{"compound": "α-cristobalite SiO2(101) with 4.9 single silanols per nm²", "system": "band of the Si-O stretch of O bonded to Hf and Si (mixed with the Hf-O stretch of O bonded to Hf and Si; one mode per cell) at the reacting site after the step O-HfCl3* + MeOH → O-HfCl2(OMe)* + HCl (earlier: HfCl4 binds at O-H and loses Cl as HCl), 1.6 nm² cell", "method": "PBEsol", "remark": "not checked against measurements; the product may have lower forms; rough, from few k-points", "per-cell infrared absorption intensity summed over x and y in the surface plane [km/mol]": 430}